Computed values

r²SCAN gives ThIr3Si2 (Imma) a largest atomic moment of 0.12 μB, a magnetisation of 0.03 T, a size of the spin polarisation at Fermi level of 26 % and a lead of parallel spins over the best other order of 11 meV per magnetic atom.
r²SCAN predicts that YScGe3S (Cmcm) has a volume of 20 Å³/atom.
HSE06 predicts that Ca3InP3 (Pnma) has a calculated band gap of 1.7 eV.
r2SCAN+rVV10 gives the (010) surface of TlBi4O4Cl7 (C2221) a semilocal ionisation energy of 7.62 eV and a semilocal electron affinity of 5.49 eV.